First-principles data

VMo4 (R-3m) was studied in PET-OMAD-S (machine-learned potential), where its elastic modulus C44 equals 105.3 GPa, its Poisson's ratio from the Hill-averaged bulk and shear moduli equals 0.342, its vL (polycrystal) equals 6.080 km/s, its shear sound speed (polycrystalline) equals 2.979 km/s and its elastic Debye temperature θD equals 405.3 K.
Within PET-OMAD-S (machine-learned potential), Cs3KS2 (P-4m2) is found to have an elastic modulus C44 of 1.97 GPa, a Poisson's ratio from the Hill-averaged bulk and shear moduli of 0.409, a vL (polycrystal) of 2.581 km/s, a shear sound speed (polycrystalline) of 1.010 km/s and an elastic Debye temperature θD of 99.18 K.
Within DFT (PBEsol), CsRb4AgO2Te (P4/mmm) is found to have an elastic modulus C44 of 5.79 GPa, a highest Γ-point phonon frequency of the simulation cell of 527.5 1/cm, a mixing enthalpy with respect to P4/mmm Cs5AgO2Te and P4/mmm Rb5AgO2Te of 0.227 meV per atom, a Poisson's ratio from the Hill-averaged bulk and shear moduli of 0.310, a vL (polycrystal) of 2.910 km/s and a shear sound speed (polycrystalline) of 1.526 km/s.
Within GFN1-xTB (tight binding), Al4BP5 (R3m) is found to have an elastic modulus C44 of 35.57 GPa, a Poisson's ratio from the Hill-averaged bulk and shear moduli of 0.297, a Vickers hardness predicted by an empirical model of 5.754 GPa, a vL (polycrystal) of 7.550 km/s, a shear sound speed (polycrystalline) of 4.057 km/s and an elastic Debye temperature θD of 500.0 K.
GaBP2 (R3m) was studied in MACE-MPA-0 (machine-learned potential), where its elastic modulus C44 equals 44.42 GPa, its Poisson's ratio from the Hill-averaged bulk and shear moduli equals 0.292, its Vickers hardness predicted by an empirical model equals 6.958 GPa, its vL (polycrystal) equals 6.481 km/s, its shear sound speed (polycrystalline) equals 3.513 km/s and its elastic Debye temperature θD equals 464.7 K.
Within MACE-MPA-0 (machine-learned potential), MgY2Ag (P4/mmm) is found to have an elastic modulus C44 of 36.32 GPa, a Poisson's ratio from the Hill-averaged bulk and shear moduli of 0.278, a vL (polycrystal) of 4.122 km/s, a shear sound speed (polycrystalline) of 2.285 km/s and an elastic Debye temperature θD of 256.4 K.
Within MACE-MPA-0 (machine-learned potential), CaSeO4 (I-4) (remark: doubtful: it relaxed to a cell whose proportions differ from the given one's by over 8%) is found to have an elastic modulus C44 of 3.04 GPa, a Poisson's ratio from the Hill-averaged bulk and shear moduli of 0.391, a vL (polycrystal) of 2.706 km/s, a shear sound speed (polycrystalline) of 1.144 km/s and an elastic Debye temperature θD of 133.1 K.
Hg6S3Se2Te (R3m) was studied in PET-OMat-S (machine-learned potential), where its elastic modulus C44 equals 12.84 GPa, its Poisson's ratio from the Hill-averaged bulk and shear moduli equals 0.343, its vL (polycrystal) equals 2.891 km/s, its shear sound speed (polycrystalline) equals 1.413 km/s and its elastic Debye temperature θD equals 152.3 K.
Within PET-OMat-S (machine-learned potential), Cs2MnCl4Br2 (I4/mmm) is found to have an elastic modulus C44 of 4.63 GPa, a Poisson's ratio from the Hill-averaged bulk and shear moduli of 0.284, a vL (polycrystal) of 2.087 km/s, a shear sound speed (polycrystalline) of 1.146 km/s and an elastic Debye temperature θD of 117.6 K.
Zr2Ni2GaSb (I-42d) was studied in PET-OMat-S (machine-learned potential), where its elastic modulus C44 equals 62.40 GPa, its Poisson's ratio from the Hill-averaged bulk and shear moduli equals 0.257, its vL (polycrystal) equals 5.372 km/s, its shear sound speed (polycrystalline) equals 3.074 km/s and its elastic Debye temperature θD equals 386.4 K.
Within DFT (PBEsol), MgCd2As2 (P-3m1) is found to have an elastic modulus C44 of 21.20 GPa, a Poisson's ratio from the Hill-averaged bulk and shear moduli of 0.333, a vL (polycrystal) of 3.849 km/s, a shear sound speed (polycrystalline) of 1.925 km/s and an elastic Debye temperature θD of 230.0 K.
In5P2As3 (I-4m2) was studied in DFT (PBEsol), where its elastic modulus C44 equals 37.38 GPa, its Poisson's ratio from the Hill-averaged bulk and shear moduli equals 0.295, its Vickers hardness predicted by an empirical model equals 4.260 GPa, its vL (polycrystal) equals 4.288 km/s, its shear sound speed (polycrystalline) equals 2.312 km/s and its elastic Debye temperature θD equals 255.9 K.
Within PET-MAD-S 1.6 (machine-learned potential), CsRbLi2S2 (P4mm) is found to have an elastic modulus C44 of 12.91 GPa, a Poisson's ratio from the Hill-averaged bulk and shear moduli of 0.233, a vL (polycrystal) of 3.548 km/s, a shear sound speed (polycrystalline) of 2.094 km/s and an elastic Debye temperature θD of 236.7 K.
Within SevenNet-l3i5 (machine-learned potential), AgLiHgSiS4 (I-4) is found to have an elastic modulus C44 of 18.17 GPa, a Poisson's ratio from the Hill-averaged bulk and shear moduli of 0.340, a vL (polycrystal) of 3.822 km/s, a shear sound speed (polycrystalline) of 1.881 km/s and an elastic Debye temperature θD of 223.9 K.
Cd2Hg2SSe3 (P3m1) was studied in Stillinger-Weber (force field), where its elastic modulus C44 equals 23.58 GPa, its Poisson's ratio from the Hill-averaged bulk and shear moduli equals 0.297, its vL (polycrystal) equals 3.640 km/s, its shear sound speed (polycrystalline) equals 1.954 km/s and its elastic Debye temperature θD equals 216.3 K.
Within MACE-MPA-0 (machine-learned potential), Y3Si2N3O4 (I-4m2) is found to have an elastic modulus C44 of 145.1 GPa, a Poisson's ratio from the Hill-averaged bulk and shear moduli of 0.242, a vL (polycrystal) of 8.277 km/s, a shear sound speed (polycrystalline) of 4.826 km/s and an elastic Debye temperature θD of 722.6 K.
Within DFT (r2SCAN), Zr2N (R-3m) is found to have an elastic modulus C44 of 1.26 GPa.
CsLiTe (P4/nmm) was studied in MACE-MPA-0 (machine-learned potential), where its elastic modulus C44 equals 7.53 GPa, its Poisson's ratio from the Hill-averaged bulk and shear moduli equals 0.226, its vL (polycrystal) equals 2.740 km/s, its shear sound speed (polycrystalline) equals 1.630 km/s and its elastic Debye temperature θD equals 162.4 K.
VNb2 (I4/mmm) was studied in hybrid DFT (HSE06), where its elastic modulus C44 equals -11.46 GPa.
TiV2Ru (F-43m) was studied in DFT (PBEsol), where its elastic modulus C44 equals 50.12 GPa, its ħω_p (directional average) equals 6.476 eV, its ρ × λ (directional average) equals 5.748 10⁻¹⁶ Ω m², its Poisson's ratio from the Hill-averaged bulk and shear moduli equals 0.361, its vL (polycrystal) equals 6.261 km/s and its shear sound speed (polycrystalline) equals 2.921 km/s.
Within DFT (PBEsol), CaZnCl4 (I41/a) is found to have an elastic modulus C44 of 12.59 GPa, a highest Γ-point phonon frequency of the simulation cell of 295.1 1/cm, a Poisson's ratio from the Hill-averaged bulk and shear moduli of 0.334, a vL (polycrystal) of 4.545 km/s, a shear sound speed (polycrystalline) of 2.271 km/s and an elastic Debye temperature θD of 268.1 K.
Within MACE-MPA-0 (machine-learned potential), BaMnZnF6 (P312) is found to have an elastic modulus C44 of 26.23 GPa, a Poisson's ratio from the Hill-averaged bulk and shear moduli of 0.342, a vL (polycrystal) of 4.478 km/s, a shear sound speed (polycrystalline) of 2.197 km/s and an elastic Debye temperature θD of 285.7 K.
Au4Cu (I4/mmm) was studied in EAM (force field), where its elastic modulus C44 equals 51.37 GPa, its Poisson's ratio from the Hill-averaged bulk and shear moduli equals 0.403, its vL (polycrystal) equals 3.333 km/s, its shear sound speed (polycrystalline) equals 1.343 km/s and its elastic Debye temperature θD equals 179.9 K.
Within PET-OMAD-S (machine-learned potential), PtTe3 (P4/mmm) is found to have an elastic modulus C44 of 14.44 GPa and a Poisson's ratio from the Hill-averaged bulk and shear moduli of 0.371.
Al6PAs5 (P-4m2) was studied in PET-MAD-S 1.6 (machine-learned potential), where its elastic modulus C44 equals 53.61 GPa, its Poisson's ratio from the Hill-averaged bulk and shear moduli equals 0.253, its Vickers hardness predicted by an empirical model equals 6.206 GPa, its vL (polycrystal) equals 5.973 km/s, its shear sound speed (polycrystalline) equals 3.432 km/s and its elastic Debye temperature θD equals 402.0 K.
Within PET-OMat-S (machine-learned potential), BaCaZn2Cd2 (P-3m1) is found to have an elastic modulus C44 of 8.99 GPa and a Poisson's ratio from the Hill-averaged bulk and shear moduli of 0.333.
Within SevenNet-l3i5 (machine-learned potential), HfTa3CN3 (P3m1) is found to have an elastic modulus C44 of 128.1 GPa, a Poisson's ratio from the Hill-averaged bulk and shear moduli of 0.325, a vL (polycrystal) of 5.928 km/s, a shear sound speed (polycrystalline) of 3.019 km/s and an elastic Debye temperature θD of 449.9 K.
Within hybrid DFT (HSE06), Bi12SnO20 (I23) is found to have an elastic modulus C44 of 23.32 GPa, a Poisson's ratio from the Hill-averaged bulk and shear moduli of 0.266, a vL (polycrystal) of 3.295 km/s, a shear sound speed (polycrystalline) of 1.862 km/s and an elastic Debye temperature θD of 242.2 K.
Within PET-OMAD-S (machine-learned potential), Nb4SeS3 (P-6m2) is found to have an elastic modulus C44 of 114.9 GPa, a highest Γ-point phonon frequency of the simulation cell of 353.9 1/cm, a mixing enthalpy with respect to P-6m2 NbS and P-6m2 NbSe of 2.971 meV per atom, a Poisson's ratio from the Hill-averaged bulk and shear moduli of 0.307, a vL (polycrystal) of 6.017 km/s and a shear sound speed (polycrystalline) of 3.176 km/s.
YAu2Al2 (I4/mmm) was studied in PET-MAD-S 1.6 (machine-learned potential), where its elastic modulus C44 equals 36.97 GPa, its Poisson's ratio from the Hill-averaged bulk and shear moduli equals 0.374, its vL (polycrystal) equals 4.006 km/s, its shear sound speed (polycrystalline) equals 1.798 km/s and its elastic Debye temperature θD equals 223.8 K.
Cs3NaW2O8 (P-3m1) was studied in PET-OMAD-S (machine-learned potential), where its elastic modulus C44 equals 8.46 GPa, its highest Γ-point phonon frequency of the simulation cell equals 920.0 1/cm, its Poisson's ratio from the Hill-averaged bulk and shear moduli equals 0.292, its vL (polycrystal) equals 2.743 km/s, its shear sound speed (polycrystalline) equals 1.487 km/s and its elastic Debye temperature θD equals 181.2 K.
Within PET-OMat-S (machine-learned potential), Cd5SSe4 (R3m) is found to have an elastic modulus C44 of 13.41 GPa, a Poisson's ratio from the Hill-averaged bulk and shear moduli of 0.347, a vL (polycrystal) of 3.579 km/s, a shear sound speed (polycrystalline) of 1.732 km/s and an elastic Debye temperature θD of 188.3 K.